orthorhombic V₁₂PtAl₃ (Pmmm) was studied in r2SCAN, where its density of states at the Fermi level equals 1.09 per eV per atom.

Within r2SCAN, rhombohedral Sr₃Pd₇Pt₂ (R3̄m) is found to have a density of states at the Fermi level of 0.92 per eV per atom.

Within r2SCAN, tetragonal Ni₄PdPt₃ (P4/mmm) is found to have a density of states at the Fermi level of 0.89 per eV per atom.

Within r2SCAN, hexagonal BaMn₂Ga₉ (P6/mmm) is found to have a density of states at the Fermi level of 0.42 per eV per atom.

hexagonal ScMg₂Ga₆ (P6/mmm) was studied in r2SCAN, where its density of states at the Fermi level equals 0.34 per eV per atom.

tetragonal Sr₂ZnPtO₆ (I4/m) was studied in r2SCAN, where its density of states at the Fermi level equals 0.39 per eV per atom.

Within r2SCAN, tetragonal TaVMo (P4/nmm) is found to have a density of states at the Fermi level of 1.03 per eV per atom.

TiV5Sn2 (P-4m2) was studied in r2SCAN, where its density of states at the Fermi level equals 0.53 per eV per atom.

Within r2SCAN, orthorhombic NiSbS (Pmn2₁) is found to have a density of states at the Fermi level of 0.44 per eV per atom.

monoclinic La₆Ni₃Zn (P2₁/m) was studied in r2SCAN, where its density of states at the Fermi level equals 0.95 per eV per atom.

tetragonal BiSn₄Se₅ (I4) was studied in r2SCAN+rVV10, where its density of states at the Fermi level equals 0.30 per eV per atom.

Within r2SCAN, CoRh6Zn (C2/m) is found to have a density of states at the Fermi level of 0.81 per eV per atom.

Within r2SCAN, Ti6Ir5Pt (C2/m) is found to have a density of states at the Fermi level of 0.58 per eV per atom.

quadruple perovskite YCu₃Mn₄O₁₂ was studied in r2SCAN+U, where its density of states at the Fermi level equals 0.17 per eV per atom.

Within r2SCAN+rVV10, monoclinic Ba₃InN (C2/m) is found to have a density of states at the Fermi level of 0.41 per eV per atom.

Within r2SCAN, monoclinic Pd₅Cu₇ (C2/m) is found to have a density of states at the Fermi level of 0.35 per eV per atom.

Within r2SCAN, Zr3Rh2IrGa3 (P-62m) is found to have a density of states at the Fermi level of 0.53 per eV per atom.

Within r2SCAN, tetragonal ScTi₂Ta (P4/mmm) is found to have a density of states at the Fermi level of 1.10 per eV per atom.

hexagonal V₄ZnC₃ (P6₃/mmc) was studied in r2SCAN, where its density of states at the Fermi level equals 0.41 per eV per atom.

rhombohedral YbPb₂P₂ (R3̄m) was studied in r2SCAN+rVV10, where its density of states at the Fermi level equals 0.14 per eV per atom.

tetragonal CoIrSi (P4/nmm) was studied in r2SCAN, where its density of states at the Fermi level equals 0.63 per eV per atom.

tetragonal Sc₂NbRu₅Si₂ (P4/mbm) was studied in r2SCAN, where its density of states at the Fermi level equals 0.39 per eV per atom.

Within r2SCAN, tetragonal Na₂PdH₂ (I4/mmm) is found to have a density of states at the Fermi level of 0.068 per eV per atom.

tetragonal ZrPd₁₂Al₃ (P4/mmm) was studied in r2SCAN, where its density of states at the Fermi level equals 0.62 per eV per atom.